{"compound": "S₅₀Si₂₅Ag₂₀Ga₅ glass", "method": "r2SCAN with HSE06's shift", "remark": "a learned potential made the glass", "optical constant n at 1550 nm": 2.543}
{"compound": "Ge₅₀Te₃₆In₁₄ glass", "method": "r2SCAN with HSE06's shift", "remark": "a learned potential made the glass", "optical constant n at 1550 nm": 4.702}
{"compound": "S₅₀Ge₂₆Te₂₄ glass", "method": "r2SCAN with HSE06's shift", "remark": "a learned potential made the glass", "optical constant n at 1550 nm": 2.489}
{"compound": "Te₆₅S₁₈Ge₁₁Si₆ glass", "method": "r2SCAN with HSE06's shift", "remark": "a learned potential made the glass", "optical constant n at 1550 nm": 3.765}
{"compound": "Te₅₀Si₂₆S₂₄ glass", "method": "r2SCAN with HSE06's shift", "remark": "a learned potential made the glass", "optical constant n at 1550 nm": 2.699}
{"compound": "Te₆₅S₁₈Sb₁₁Si₆ glass", "method": "r2SCAN with HSE06's shift", "remark": "a learned potential made the glass", "optical constant n at 1550 nm": 4.188}
{"compound": "amorphous Ge26S39Te35", "method": "r2SCAN with HSE06's shift", "remark": "a learned potential made the glass", "optical constant n at 1550 nm": 2.900}
{"compound": "Te₅₀Se₂₅Ge₂₀S₅ glass", "method": "r2SCAN with HSE06's shift", "remark": "a learned potential made the glass", "optical constant n at 1550 nm": 3.412}
{"compound": "Te₅₀Ge₃₆Se₁₄ glass", "method": "r2SCAN with HSE06's shift", "remark": "a learned potential made the glass", "optical constant n at 1550 nm": 3.967}
{"compound": "Se₅₂Te₄₀Ge₈ glass", "method": "r2SCAN with HSE06's shift", "remark": "a learned potential made the glass", "optical constant n at 1550 nm": 3.554}
{"compound": "Ge₅₀Te₃₅Sb₁₀Sn₅ glass", "method": "r2SCAN with HSE06's shift", "remark": "a learned potential made the glass", "optical constant n at 1550 nm": 5.135}
{"compound": "Te₆₀Ge₂₅S₁₅ glass", "method": "r2SCAN with HSE06's shift", "remark": "a learned potential made the glass", "optical constant n at 1550 nm": 3.793}